First-principles data

bare W(110), surface W atom (bonded to 10 W, and to O, C and W of the adsorbate; 0.2 Å above the adsorbate-free surface's top heavy atom) beside the adsorbed product of the step W(CO)6 → W(CO)5* + CO*, coverage 0.88 per nm² | r2SCAN+rVV10 (remark: the product may have lower forms) | shortest bond length W-W 2.67 Å | longest bond length W-W 3.23 Å | bond length W-O (to the adsorbate) 2.33 Å | bond length W-C (to the adsorbate) 2.39 Å | bond length W-W (to the adsorbate) 3.36 Å